First-principles data

O(2×1)/Mo(110) with threefold-hollow adsorption at θ_O = 0.5, surface Mo atom (bonded to O and 10 Mo, and to N of the adsorbate; 1.0 Å below the adsorbate-free surface's top heavy atom) beside intact adsorbed 1,2,4-triazole, adsorbed at an areal density of 0.89/nm² / r2SCAN+rVV10 / internuclear distance of the molybdenum-oxygen bond: 2.09 Å / d_min(Mo–Mo): 2.61 Å / d_max(Mo–Mo): 3.26 Å / Mo–N bond length to the adsorbate: 2.27 Å